Calculated properties

At the GW (G₀W₀@PBE) level, β-Mg3As2 (P-3m1) (-2% biaxial strain in the (10-10) plane) shows a calculated bandgap energy of 1.18 eV. When unstrained Mg3As2 (cubic, Ia-3) is measured, the band gap is 2.6 eV.
At the r²SCAN level, Hf₂N₂O (P1̄) shows an energy per atom referenced to the P2/c atomic arrangement of 10.17 meV atom⁻¹.